DFT results

formula  space group  method  result
AlGaBeGeN<sub>4</sub>  I-4  r2SCAN, at 300 K with vibrations  volume at 300 K with vibrations by r2SCAN 10.14 Å³ per atom
Li8Sr8Mg2Ga8Al13SiN31  P1  r²SCAN  bulk modulus 128 GPa